First-principles data

ZnInF$_{6}$ [R-3, no. 148], (11-20) surface, 5.3 Å slab; mTASK; computed band gap 0.0 eV
CsInBr$_{2}$ [C2/c, no. 15], (001) surface, 16.7 Å slab; mTASK; electron affinity 0.3 eV
Ca$_{2}$NiC$_{2}$ [P-3m1, no. 164], (010) surface, 4.4 Å slab; DFT-PBEsol; mean distance to the nearest neighbour 1.884 Å; distance between the film's outermost nuclei 2.929 Å; shortest distance between two atoms 1.309 Å
NbW$_{7}$ [R-3m, no. 166], neutral antisite W on the Nb sublattice (WNb), 32-site supercell; DFT-HSE06; density of states within about 0.4 eV of the Fermi level 0.300 states/eV per atom